At the DFT (r2SCAN) level, the Cu5Sb4Te5(100) surface [No. 44] shows a r²SCAN adsorption energy of F of -0.36 eV.
At the DFT (r2SCAN) level, PtNb [No. 129] shows a ρ of 14.62 g/cm³, an E_coh per atom of 6.65 eV/atom and a DOS(E_F) of 0.634 per eV per atom.
According to DFT (r2SCAN), V3Mn5Si16 [Fmmm] has a G of 165 GPa and a Young's modulus E of 388 GPa.
According to DFT (r2SCAN), Th2MnN3 [No. 71] has a maximum on-site magnetic moment of 2.39 μB, a volume magnetization μ_0M of 0.00 T, an unsigned degree of spin polarisation at E_F of 0.00 % and a magnetic energy difference ΔE = E_other − E_FM (lowest-energy other order) of -75 meV per magnetic atom.
At the DFT (r2SCAN) level, Tc7CN2 [No. 187] shows a cell volume per atom of 11.5 Å³/atom.
According to derived from HSE06, and from a hydrogen-like model (on r2SCAN's band mass), and from the study of a defect (r2SCAN, against HSE06's band edges), a Cd atom occupying an Ag lattice site in AgNaF2 [No. 166] has a formation energy of the ionized donor at the CBM of 2.51 eV.
According to DFT (r2SCAN), SrNdGaO4 [Cmcm] has a VB1–VB2 splitting at the VBM of 0.02 eV.
According to r2SCAN+rVV10, Ni12Li2As7 [No. 174] has a magnetic moment per atom of 0.00 Bohr magnetons per atom.